First-principles data

Within r2SCAN with HSE06 band edges, a vacancy on the oxygen sublattice in orthorhombic aluminium tantalate [Pbcn] (on the 8d position, fractional coordinates 0.23, 0.19, 0.08) (remark: further charges may be stable) is found to have an unpaired-spin count for q = +2 of 0.00, an unpaired-spin count for q = +1 of 1 and an unpaired-spin count for q = 0 of 0.00. Within r2SCAN with HSE06 band edges, B vacancy in rhombohedral B4C [R-3m] (site 18h at 0.17 0.83 0.14) is found to have an unpaired-spin count for q = +1 of 0.00, an unpaired-spin count for q = 0 of 1 and an unpaired-spin count for q = -1 of 0.00. a rhombohedral potassium tetrabromogallate(11$\bar{2}$0) slab [R3c] (outermost layer 2 Br, subsurface Br, from the bulk band edges) was studied in hybrid DFT (HSE06), where its valence band maximum below the vacuum level equals 7.99 eV. O vacancy in BaSbO2Cl [Cmcm] was studied in hybrid DFT (HSE06), where its (+2/0) level relative to the valence band maximum equals 1.63 eV, its (+2/0) level's depth below the conduction band minimum equals 2.35 eV, its (0/-1) level relative to the valence band maximum equals 3.40 eV, its (0/-1) level's depth below the conduction band minimum equals 0.58 eV, its (-1/-2) level relative to the valence band maximum equals 3.81 eV and its (-1/-2) level's depth below the conduction band minimum equals 0.17 eV. a tetragonal Ag$_{4}$Sc(101) slab [I4/m] (outermost layer Ag, subsurface Ag and Sc) was studied in DFT (r2SCAN), where its workfunction equals 4.23 eV. Within r2SCAN with HSE06 band edges, S vacancy in Na2Cu4S3 [C2/m] (site 4i at 0.35 0 0.46, in the growth that favours it most) (remark: further charges may be stable) is found to have a defect formation energy of the 0 charge state for E$_{F}$ at the valence band edge of 1.60 eV. Within DFT (r2SCAN), an electron trapped by its own lattice distortion in monoclinic GaAuS$_{2}$ [Cc] (remark: no self-trapped carrier was found) is found to have a stabilisation energy of the self-trapped state of 0.00 eV. A lithium-on-terbium antisite defect in rhombohedral TbLiSe$_{2}$ [R$\bar{3}$m] (at the allowed chemical potentials that minimize its formation energy) was studied in r2SCAN with HSE06 band edges (remark: further charges may be stable), where its defect formation energy of the 0 charge state for E$_{F}$ at the valence band edge equals 1.62 eV and its defect formation energy of the -2 charge state for E$_{F}$ at the valence band edge equals 2.44 eV.